DFT results

[transition-state theory on rev-vdW-DF2//r²SCAN+rVV10] clean Ru(0001), tricarbonyl(trimethylenemethane)ruthenium adsorbed on a full inhibitor layer of CF3C2H4SH (bound by CF3C2H4SH → C3H4SF3* + ½ H2; 5.7 per nm²), less one molecule per cell,, 1.57 nm² cell, gas at 10 Pa (remark: not checked against measurements; the reference layer relaxed to a lower form; with estimated vibrations): log10 θ_mol,eq (fractional, non-reactive) at 250 °C = -8.8